First-principles data

Hf2ZnSi, (010) film, ~9 Å thick, indexed on the ordered crystal's axes, outermost Zn replaced by Ga
functional: GGA-PBEsol
mean density of states in a window of roughly ±0.2 eV centred on E_F: 0.693 states/eV per atom

La8Ag2Al (110) (C2/m), film 14.8 angstroms in thickness
functional: r2SCAN+SOC
mean density of states in a window of roughly ±0.2 eV centred on E_F: 1.114 states/eV per atom